DFT results

Crystal	Space group	Theory	Remark	Result	measured
cubic AlN	Fm-3m, #225	GW (G₀W₀@PBE)	-	calculated electronic band gap 6.29 eV	AlN (phase not stated): band gap = 6.0 eV (gate dielectric)
cubic ordered Rb0.25Na0.75	Fm-3m, #225	rSCAN	doubtful: it includes the strain energy of another functional's geometry	mixing enthalpy (reference states: Rb and Na, both in space group Im-3m) 46.90 meV per atom	-